C$_{6}$H$_{8}$As$_{8}$S$_{8}$ [C2/m], pressure: 3 GPa
functional: LDA
remark: doubtful: the cells may differ in a second way, such as a distortion that only some of them made, so their differences needn't come from the stated change
near-Fermi-level density of states (DOS, window half-width ≈ 0.4 eV): 0.279 states/eV per atom

beta-tin Si
functional: r²SCAN
near-Fermi-level density of states (DOS, window half-width ≈ 0.4 eV): 0.335 states/eV per atom

B4 Cr3 W1 [Pc], +2.4% (001) biaxial strain
functional: r2SCAN+rVV10
near-Fermi-level density of states (DOS, window half-width ≈ 0.4 eV): 0.569 states/eV per atom

Ag4 Co3 Ir1 Te8 [R$\bar{3}$m]
functional: r²SCAN
near-Fermi-level density of states (DOS, window half-width ≈ 0.4 eV): 0.277 states/eV per atom

Mg6Pd8SbAs [P2/m]
functional: PBEsol
near-Fermi-level density of states (DOS, window half-width ≈ 0.4 eV): 0.343 states/eV per atom

Hf1 S12 Se4 Ta1 W6 [Imm2], pressure: 0.5 GPa
functional: rVV10
near-Fermi-level density of states (DOS, window half-width ≈ 0.4 eV): 0.204 states/eV per atom

W3MoSi8 [Cmmm]
functional: r²SCAN
near-Fermi-level density of states (DOS, window half-width ≈ 0.4 eV): 0.101 states/eV per atom

Co1 Ir1 Nb2 Pt8 [P$\bar{4}$m2]
functional: PBEsol
remark: doubtful: two programs disagree under PBEsol
near-Fermi-level density of states (DOS, window half-width ≈ 0.4 eV): 0.772 states/eV per atom
largest on-site spin moment: 1.869 μ_B

As2 Cu1 La1 Na1 Ni1 [P$\bar{6}$m2], +1.6% (0001) biaxial strain, out-of-plane dimension fixed
functional: r²SCAN
near-Fermi-level density of states (DOS, window half-width ≈ 0.4 eV): 0.543 states/eV per atom
elastic strain energy: 6.833 meV per atom
average in-plane stress (σ$_{xx}$ + σ$_{yy}$)/2 (tensile > 0): 3.229 GPa

Al1 Cu4 [P2$_{1}$3]
functional: LDA
remark: doubtful
near-Fermi-level density of states (DOS, window half-width ≈ 0.4 eV): 0.297 states/eV per atom

S2 Ti1 V1 [P$\bar{3}$m1]
functional: LDA
near-Fermi-level density of states (DOS, window half-width ≈ 0.4 eV): 0.740 states/eV per atom

Ba1 Si4 Y1 [P6/mmm]
functional: HSE06
near-Fermi-level density of states (DOS, window half-width ≈ 0.4 eV): 0.363 states/eV per atom